First-principles data

thermal ALD of Rh on Rh(211) from Rh(C2H4)2(acac), then H2, doses: 10 Pa for 2 s then 100 Pa for 10 s, with 5 s purges, acac: acetylacetonate
functional: a mean-field microkinetic model on r2SCAN+rVV10//rev-vdW-DF2 (worse than guessing on published processes)
remark: this model missed its lab check; every site acts as a step edge in the model; the model has no sink for the precursor's carbon, so any that stays limits growth; saturation is unsure, as dense layers rebuild the surface; the slab's lower magnetic state isn't used; self-limited growth, with solid C favoured; not yet steady
net Rh growth per cycle at 100 °C: 0.17 atoms/nm²

thermal ALD of RhSi on Si-terminated MnP-type RhSi(011) (axes b < a < c) from RhH(PF3)4, then SiH2Cl2, doses: 10 Pa for 2 s then 100 Pa for 10 s, with 5 s purges
functional: a mean-field microkinetic model on optB88-vdW//rev-vdW-DF2 (worse than guessing on published processes)
remark: this model missed its lab check; growth from the precursor alone may be false; no growth of RhSi; that may be false, as this functional puts deposition too far uphill; not yet steady
net Rh growth per cycle at 400 °C: 0.056 atoms/nm²
net Si growth per cycle at 400 °C: 0.073 atoms/nm²